{"compound": "Y2ZnSi3", "space_group": "#44", "method": "DFT-r2SCAN", "unscreened plasma energy of free electrons [eV]": 2.87, "least unscreened plasma energy over polarisations [eV]": 2.56, "lowest plasmon [eV]": 15.52, "sunlight absorbed by an opaque piece [%]": 43, "daylight through a 10 nm film [%]": 24, "width of hyperbolic range [eV]": 0.00}
{"compound": "Ca3NiGa3Si2", "space_group": "#189", "method": "DFT-r2SCAN", "unscreened plasma energy of free electrons [eV]": 3.42, "least unscreened plasma energy over polarisations [eV]": 2.83, "lowest plasmon [eV]": 13.78, "sunlight absorbed by an opaque piece [%]": 45, "daylight through a 10 nm film [%]": 19, "width of hyperbolic range [eV]": 0.00}
{"compound": "La2Au2In3", "space_group": "#12", "method": "DFT-r2SCAN", "unscreened plasma energy of free electrons [eV]": 3.69, "least unscreened plasma energy over polarisations [eV]": 3.42, "lowest plasmon [eV]": 11.79, "plasmonic quality −ε1/ε2 at 633 nm": 0.30, "sunlight absorbed by an opaque piece [%]": 39, "daylight through a 10 nm film [%]": 27}
{"compound": "Ce", "space_group": "Cmcm", "method": "DFT-r2SCAN", "unscreened plasma energy of free electrons [eV]": 4.65, "least unscreened plasma energy over polarisations [eV]": 4.33, "lowest plasmon [eV]": 11.31, "plasmonic quality −ε1/ε2 at 633 nm": 0.36, "sunlight absorbed by an opaque piece [%]": 28, "daylight through a 10 nm film [%]": 12}
{"compound": "Sc2ZrPd3", "space_group": "#65", "method": "DFT-r2SCAN", "unscreened plasma energy of free electrons [eV]": 5.61, "least unscreened plasma energy over polarisations [eV]": 5.03, "lowest plasmon [eV]": 11.12, "plasmonic quality −ε1/ε2 at 633 nm": 0.92, "sunlight absorbed by an opaque piece [%]": 38, "daylight through a 10 nm film [%]": 58}
{"compound": "pyrochlore Cu2Hg2SF6", "method": "DFT-r2SCAN", "unscreened plasma energy of free electrons [eV]": 1.20, "lowest plasmon [eV]": 1.05, "width of clear window above plasmon [eV]": 2.84, "sunlight absorbed by an opaque piece [%]": 82, "daylight through a 10 nm film [%]": 93, "mean interband ε2 from 800 to 2500 nm": 0.96}
{"compound": "Mg8RhPd2", "space_group": "#71", "method": "DFT-r2SCAN", "unscreened plasma energy of free electrons [eV]": 5.49, "least unscreened plasma energy over polarisations [eV]": 4.46, "lowest plasmon [eV]": 12.26, "plasmonic quality −ε1/ε2 at 633 nm": 0.83, "sunlight absorbed by an opaque piece [%]": 30, "daylight through a 10 nm film [%]": 35}
{"compound": "BaAg2Bi2", "space_group": "I4/mmm", "method": "r2SCAN+rVV10", "unscreened plasma energy of free electrons [eV]": 3.13, "least unscreened plasma energy over polarisations [eV]": 3.06, "lowest plasmon [eV]": 10.53, "sunlight absorbed by an opaque piece [%]": 53, "daylight through a 10 nm film [%]": 33, "width of hyperbolic range [eV]": 0.00}
{"compound": "La2Ni3AgSn4", "space_group": "#115", "method": "DFT-r2SCAN", "unscreened plasma energy of free electrons [eV]": 4.40, "least unscreened plasma energy over polarisations [eV]": 3.85, "lowest plasmon [eV]": 13.42, "sunlight absorbed by an opaque piece [%]": 46, "daylight through a 10 nm film [%]": 33, "width of hyperbolic range [eV]": 0.00}
{"compound": "Ca3AuO", "space_group": "Pm-3m", "method": "DFT-r2SCAN", "unscreened plasma energy of free electrons [eV]": 3.81, "lowest plasmon [eV]": 2.18, "width of clear window above plasmon [eV]": 0.00, "plasmonic quality −ε1/ε2 at 633 nm": 1.7, "sunlight absorbed by an opaque piece [%]": 42, "daylight through a 10 nm film [%]": 84}
{"compound": "Sr2CaRh", "space_group": "#63", "method": "r2SCAN+rVV10", "unscreened plasma energy of free electrons [eV]": 2.90, "least unscreened plasma energy over polarisations [eV]": 2.51, "lowest plasmon [eV]": 5.93, "plasmonic quality −ε1/ε2 at 633 nm": 0.39, "sunlight absorbed by an opaque piece [%]": 44, "daylight through a 10 nm film [%]": 40}
{"compound": "NbWAl6", "space_group": "#123", "method": "DFT-r2SCAN", "unscreened plasma energy of free electrons [eV]": 3.11, "least unscreened plasma energy over polarisations [eV]": 2.90, "lowest plasmon [eV]": 18.18, "sunlight absorbed by an opaque piece [%]": 51, "daylight through a 10 nm film [%]": 18, "width of hyperbolic range [eV]": 0.00}
{"compound": "RbPb2F7", "space_group": "#65", "method": "DFT-r2SCAN", "unscreened plasma energy of free electrons [eV]": 2.44, "least unscreened plasma energy over polarisations [eV]": 1.56, "lowest plasmon [eV]": 2.06, "interband onset [eV]": 4.72, "width of clear window above plasmon [eV]": 2.67, "sunlight absorbed by an opaque piece [%]": 67}
{"compound": "CaSc3Ru2", "space_group": "#123", "method": "DFT-r2SCAN", "unscreened plasma energy of free electrons [eV]": 3.74, "least unscreened plasma energy over polarisations [eV]": 3.37, "lowest plasmon [eV]": 11.46, "plasmonic quality −ε1/ε2 at 633 nm": 0.09, "sunlight absorbed by an opaque piece [%]": 46, "daylight through a 10 nm film [%]": 33}
{"compound": "Ho2Ni3B6", "space_group": "#65", "method": "DFT-r2SCAN", "unscreened plasma energy of free electrons [eV]": 3.33, "least unscreened plasma energy over polarisations [eV]": 2.78, "lowest plasmon [eV]": 18.71, "plasmonic quality −ε1/ε2 at 633 nm": 0.28, "sunlight absorbed by an opaque piece [%]": 43, "daylight through a 10 nm film [%]": 29}
{"compound": "Au3Bi5Sb", "space_group": "#157", "method": "r2SCAN+rVV10", "unscreened plasma energy of free electrons [eV]": 6.89, "least unscreened plasma energy over polarisations [eV]": 6.20, "lowest plasmon [eV]": 10.81, "plasmonic quality −ε1/ε2 at 633 nm": 1.2, "sunlight absorbed by an opaque piece [%]": 17, "daylight through a 10 nm film [%]": 16}